Calculated properties

tetragonal FeCo<sub>3</sub> [P4/nmm, no. 129], neutral v<sub>Co</sub> (next to 9 Co and 5 Fe), 32-atom cell, Fe-rich by PET-OMat-S (machine-learned potential) -> defect formation enthalpy ΔH<sub>f</sub> 1.43 eV
tetragonal CaGa<sub>2</sub>SiN<sub>4</sub> [I-42m, no. 121], neutral N<sub>i</sub>, 32-atom cell, from the pure elements by PBEsol+D3(BJ) (remark: doubtful: it includes the strain energy of another functional's geometry) -> defect formation enthalpy ΔH<sub>f</sub> 3.19 eV
trigonal Sc<sub>2</sub>GaAl<sub>3</sub>N<sub>6</sub> [P3m1, no. 156], neutral v<sub>N</sub> (site 6 of 6), 48-atom cell, from the pure elements by optB86b-vdW (remark: doubtful: it includes the strain energy of another functional's geometry) -> defect formation enthalpy ΔH<sub>f</sub> 4.22 eV
orthorhombic Ca<sub>2</sub>TiO<sub>4</sub> [Fddd, no. 70], neutral v<sub>O</sub>, 28-atom cell, from the pure elements by SevenNet-0 (machine-learned potential) -> defect formation enthalpy ΔH<sub>f</sub> 6.28 eV
Pm2O3 [P-3m1], neutral O vacancy (4-fold site), 30-atom cell, O-rich by MACE-MPA-0+D3(BJ) (machine-learned potential) -> defect formation enthalpy ΔH<sub>f</sub> 5.99 eV
tetragonal Ca<sub>2</sub>BiAs [P4/mmm, no. 123], neutral v<sub>Bi</sub>, 32-atom cell, from the pure elements by r2SCAN -> defect formation enthalpy ΔH<sub>f</sub> 1.08 eV
monoclinic Au<sub>2</sub>CuSn<sub>4</sub> [C2/m, no. 12], neutral Sn<sub>i</sub>, 28-atom cell, from the pure elements by r2SCAN -> defect formation enthalpy ΔH<sub>f</sub> 1.88 eV
trigonal Li<sub>2</sub>WF<sub>6</sub> [P-31m, no. 162], neutral H<sub>i</sub>, 27-atom cell, from the pure elements by OFR2 (remark: doubtful: it includes the strain energy of another functional's geometry) -> defect formation enthalpy ΔH<sub>f</sub> 2.19 eV